Calculated properties

Formula; Symmetry; System; expt.; Theory; Remark; Result
cubic intermetallic TaRhCo4; F-43m; -; -; DFT-PBEsol; -; V/N 11.9 Å³/atom
tetragonal ZrSi3C4; P-4m2; -; -; GFN1-xTB (tight binding); -; m_e* 0.83 m0
trigonal intermetallic CoNiCuSn2; P3m1; (11-20) in-plane biaxial strain of +2%; -; vdW-DF-cx; -; V/N 16.1 Å³/atom
monoclinic Cs2RbTlF4 (cesium rubidium thallium fluoride); P2/m; -; -; DFT-HSE06; -; calculated band gap 5.38 eV
trigonal B2NP; P3m1; (10-10) in-plane biaxial strain of +2%; -; PET-OMAD-S (machine-learned potential); -; min. optical phonon freq. at Γ (imag. as negative) 261.5 1/cm
post-perovskite magnesium metagermanate; Cmcm; -; MgGeO3 (phase not stated): refractive index = 1.741 (at 589 nm, least principal value); DFT-PBEsol; -; "min. optical phonon freq. at Γ (imag. as negative) 121.3 1/cm; ⟨ε_∞⟩ 4.020; directionally averaged long-wavelength refractive index 2.005"
orthorhombic PtCuS2 (platinum copper sulfide); Pmna; -; -; DFT-PBEsol; -; V/N 17.9 Å³/atom
LaPd2Pt2Ag; Imm2; on the lattice of SrPd2Pt2Ag; -; DFT-r2SCAN; without LO-TO splitting; maximum zone-center phonon frequency (no LO-TO splitting) 253 1/cm
trigonal Sc2H2ClBr3; P3m1; -; -; RPA@r²SCAN; -; formation energy per atom -1.62 eV atom⁻¹
hexagonal W3NbC4 (tungsten niobium carbide); P-6m2; -; -; PET-OMat-S (machine-learned potential); -; "arithmetic mean of the Voigt and Reuss shear moduli 230.2 GPa; VRH Young's modulus 565.9 GPa; C11 631.8 GPa; C12 192.4 GPa; C13 165.3 GPa; C33 839.2 GPa"
triclinic ZnYGaSe2STe; P1; -; -; DFT-r2SCAN; doubtful: it relaxed to a cell whose proportions differ from the given one's by over 8%; "hole effective mass (harmonic mean over directions) 0.578 m0; arithmetic mean of the Voigt and Reuss shear moduli 12.31 GPa; VRH Young's modulus 32.73 GPa; Poisson's ratio ν_H in the Hill approximation 0.329; longitudinal sound speed in the polycrystalline material 3.236 km/s"
Al (aluminum); -; uniaxial strain ε = -3.6% along [111]; unstrained Al (Fm-3m): resistivity = 2.8 μΩ cm (bulk); DFT-r2SCAN; doubtful: the cell may not be fully relaxed; electron-phonon resistivity at 300 K 1.9 micro-ohm cm